First-principles data

Formula, Symmetry, System, Functional, Result
HfSSe, -, two-dimensional (2D) nanosheet, DFT-PBEsol, hole eff. mass (directional harmonic avg.) 0.192 mₑ
Co2NiIn, I4/mmm, -, PW91, total magnetic moment per atom 0.76 Bohr magnetons per atom
Ti2NbVO8, Cmm2, +3.6% uniaxial strain along [010], MACE-MPA-0 (machine-learned potential), V/N 11.6 A^3/atom
PbSi3C2Ge2, Pm, -, DFT-r2SCAN, electronic density of states near the Fermi level (within about 0.2 eV) 0.028 states/eV per atom